Simulation summary

magnesium aluminate spinel, H(O) center by hybrid DFT (HSE06) (remark: this charge state isn't settled) -> distance from the H atom to its nearest neighbour, Mg (charge +1) 1.93 Å, displacement of the H atom from the lattice site (charge +1) 0.07 Å, distance from the H atom to its nearest neighbour, Al (charge -1) 1.75 Å, displacement of the H atom from the lattice site (charge -1) 1.35 Å